Within GW (G0W0@r2SCAN), Na4TiO4 (space group P-1) is found to have a computed band gap Eg of 6.01 eV.
La2S3 (space group R-3c, #167) was studied in HSE06, where its computed band gap Eg equals 3.65 eV. Experimentally, La2S3 (phase not stated) has a band gap of 2.91 eV.
Within HSE06, UY3K4S8 (space group R-3m, #166) is found to have a computed band gap Eg of 1.06 eV.
Within HSE06, Ta3Ca2FrO10 (space group P4/mmm, #123) is found to have a computed band gap Eg of 3.64 eV.
Within GW (G0W0@r2SCAN), Y2S3O12 (space group R-3c, #167) is found to have a computed band gap Eg of 9.43 eV.
Cu2LiNaCl4 (space group I-42m, #121) was studied in r2SCAN, where its computed band gap Eg equals 2.06 eV.
Within r2SCAN, Fe4SnP12 (space group Im-3) is found to have a computed band gap Eg of 0.00 eV.
Within r2SCAN+U, Co2P2O7·2H2O (space group P21/c) is found to have a computed band gap Eg of 3.74 eV.
Within HSE06, RbBa2LaTe4 (space group P2/m) is found to have a computed band gap Eg of 1.59 eV.
InSbSe4 (space group P2/m, #10) was studied in HSE06, where its computed band gap Eg equals 0.10 eV.
Fe4O3F5 (space group Pc, #7) was studied in HSE06, where its computed band gap Eg equals 1.59 eV.
ZnTl3K3F8 (space group R-3m, #166) was studied in HSE06, where its computed band gap Eg equals 4.71 eV.
Within HSE06, C6H6N4O (space group P2_1/c, #14) is found to have a computed band gap Eg of 2.91 eV.
Sr2Cr3O8 (space group P-1) was studied in HSE06, where its computed band gap Eg equals 2.13 eV.
Within HSE06, WLi2O4-I is found to have a computed band gap Eg of 6.77 eV. Experiment gives it an optical gap of 3.5 eV (indirect allowed Tauc fit, UV-Vis Kubelka-Munk Tauc plot).
Within HSE06, EuCaSb (space group I4/mmm, #139) is found to have a computed band gap Eg of 0.28 eV.